DFT-PBE predicts that BiNbSe4 (Cmmm, orthorhombic) has a volume of 29.1 Å³ per atom. DFT-PBEsol predicts that Li2MgMn3O8 (R-3m, rhombohedral) (+1.2% axial strain in the [0001] direction) has a volume of 9.8 Å³ per atom. PET-MAD-S 1.6+D3(BJ) (machine-learned potential) predicts that ordered In0.5Al0.5P0.5As0.5 (P3m1, trigonal) has a volume of 23.9 Å³ per atom. DFT-PBEsol gives Co4C2AsCl (P-6m2, hexagonal) a volume of 10.6 Å³ per atom.